acid hydrolysis of the Mo–N bond by aqueous H3O⁺ in the MoO2(OH)-NHMoO2OH cluster model of an oxidized molybdenum nitride surface, 3 extra explicit H2O, [etchant] = 1 M, hydrolysis pathway by B3LYP-D4/C-PCM (remark: this method missed its lab check; the metal has fewer neighbors than in many solids, so may react far more easily than its film; the metal may hold too few waters; ωB97M-V's barriers on metals are below measured ones; forms with a further bridge, which can be much lower, were left out) -> Gibbs energy change at 25 °C on going from the structure at the foot of the ωB97M-V barrier to the one at its top 15.0 kJ mol⁻¹
aqueous cleavage of the Ge-Ge bond of Ge(OGeH3)(GeH3)2-GeH3 (a cluster model of germanium under its native oxide) by F⁻, explicit solvation by 3 extra waters, 1 molar etchant, direct channel, not via an adduct by B3LYP-D4/C-PCM (remark: this method missed its lab check; ωB97M-V's barriers for Ge and SiGe are far above those from measured etch rates) -> Gibbs energy change at 25 °C on going from the structure at the foot of the ωB97M-V barrier to the one at its top 149.9 kJ mol⁻¹
the aqueous cleavage of the Ge-H bond of Ge(GeH3)3-H (a cluster model of germanium) by NH2O⁻, 3 further explicit waters, etchant at 1 mol/L, direct path with no adduct by B3LYP-D4/C-PCM (remark: this method missed its lab check; ωB97M-V's barriers for Ge and SiGe are far above those from measured etch rates) -> Gibbs energy change at 25 °C on going from the structure at the foot of the ωB97M-V barrier to the one at its top 126.5 kJ mol⁻¹
Ta-O bond breaking by OH⁻(aq) in Ta2O5 modeled as a TaO(OH)2-OTaO(OH)2 cluster, 6 extra explicit H2O, [etchant] = 1 M, hydrolysis pathway by B3LYP-D4/C-PCM (remark: this method missed its lab check; the metal has fewer neighbors than in many solids, so may react far more easily than its film; the metal may hold too few waters; ωB97M-V's barriers on metals are below measured ones; forms with a further bridge, which can be much lower, were left out) -> Gibbs energy change at 25 °C on going from the structure at the foot of the ωB97M-V barrier to the one at its top 52.4 kJ mol⁻¹
aqueous-phase rupture of the Zr–N linkage in Zr(OH)3-NHZr(OH)3, a molecular model of surface-oxidised zirconium nitride, by HF together with H3O⁺, 3 extra explicit H2O, [preassociated etchant] = 1 M, via initial coordination of the entering group to the metal by B3LYP-D4/C-PCM (remark: this method missed its lab check; the metal has fewer neighbors than in many solids, so may react far more easily than its film; the metal may hold too few waters; ωB97M-V's barriers on metals are below measured ones; forms with a further bridge, which can be much lower, were left out) -> Gibbs energy change at 25 °C on going from the structure at the foot of the ωB97M-V barrier to the one at its top 66.5 kJ mol⁻¹
wet chemical oxidation of the Si-Si bond of SiH(SiH3)(OH)-SiH3 (Si cluster model) with aqueous H2SO5, 1 mol dm⁻³ preassociated etchant, 3 further water molecules treated explicitly, oxidation in more than one elementary step by B3LYP-D4/C-PCM (remark: this method missed its lab check) -> Gibbs energy change at 25 °C on going from the structure at the foot of the ωB97M-V barrier to the one at its top 69.9 kJ mol⁻¹
Si–Ge bond cleavage in SiH(GeH3)2-GeH3 (SiGe cluster model) by HF2⁻ and NH4⁺ in aqueous solution, extra explicit H2O: 3, etchant: 1 mol/L, preassociated, mechanism: associative by B3LYP-D4/C-PCM (remark: this method missed its lab check; ωB97M-V's barriers for Ge and SiGe are far above those from measured etch rates) -> Gibbs energy change at 25 °C on going from the structure at the foot of the ωB97M-V barrier to the one at its top 109.4 kJ mol⁻¹
the aqueous oxidation of the Si-Ge bond of Si(GeH3)3-GeH3 (a cluster model of SiGe) by H2SO5, 3 further explicit waters, etchant at 1 mol/L, its parts already together, one-step oxidation by B3LYP-D4/C-PCM (remark: this method missed its lab check; ωB97M-V's barriers for Ge and SiGe are far above those from measured etch rates) -> Gibbs energy change at 25 °C on going from the structure at the foot of the ωB97M-V barrier to the one at its top 112.4 kJ mol⁻¹